Task: estimate the r2SCAN+rVV10 result for the (001) surface plane of ThRuTe (space group #129).
Answer: WF 5.2 eV

Q: What does PBE give for the (111) surface plane of LuIn (space group #123)?
A: The WF is 3.3 eV.

Task: estimate the r2SCAN result for the (100) surface plane of LaPtSi3 (space group #107).
Answer: WF 3.9 eV

Task: estimate the r2SCAN result for the (001) surface plane of RbAlSi (space group #129).
Answer: WF 1.3 eV

Task: estimate the PBE result for the (11-20) surface of AlB2-type YB2 (space group P6/mmm).
Answer: WF 3.0 eV

Task: estimate the PBE result for the (103) surface plane of BaNi2Si2 (space group #139) (spin-restricted).
Answer: WF 2.9 eV

Task: estimate the PBE result for the (103) surface plane of BaIr2Al2 (space group #129).
Answer: WF 3.5 eV

Q: What does r2SCAN+rVV10 give for the (10-11) surface of YPt2Pb (space group P63/mmc)?
A: The WF is 3.4 eV.